Simulation summary

crystal	space group	system	theory	remark	result
Fr2TlInI6	Fm-3m	-	r²SCAN+SOC	-	cell volume per atom 48.5 Å³/atom
potassium tantalum fluoride KTaF6	No. 225	-	PET-MAD-S 1.6+D3(BJ) (machine-learned potential)	-	structural energy difference relative to the R-3 form 0.37 meV atom⁻¹
PbSH2	No. 8	-	r²SCAN+rVV10	doubtful: it relaxed to a cell whose proportions differ from the given one's by over 8%	lowest zone-centre optic mode frequency (negative when imaginary) -92.76 1/cm
CaSn2S3	I4/mmm	+1% uniaxial strain along [100]	PBEsol	-	cell length c 17.20 Å; density ρ 4.399 g/cm³; nearest-neighbor distance averaged over all atoms 2.825 Å; minimum first-shell distance around Ca 2.815 Å; maximum first-shell bond length around calcium 2.863 Å; ⟨ε_⊥⟩ -0.295 %